Calculated properties

LAK run on Nb6Zn7 (R-3m), r2SCAN structure finished: average Fermi velocity = 3.65 ×10⁵ m/s
B2GP-PLYP-D3(BJ)//ωB97X-D3(BJ) run on gas-phase dissociative electron attachment e⁻ + Rh(EtCp) → Rh⁻ + EtCp (remark: not checked against measurements; an atom's spin-orbit lowering may be too small) finished: 0 K thermochemical limit for the reaction = 2.21 eV